Computed values

| crystal | space group | system | theory | remark | theoretical widest gap in the density of states around E_F [eV] |
|---|---|---|---|---|---|
| GdVO4 | I41/amd, no. 141 | substitutional Pt on the vanadium site (Pt_V), substitution level 1/6 | DFT (r2SCAN) | doubtful | 0.853 |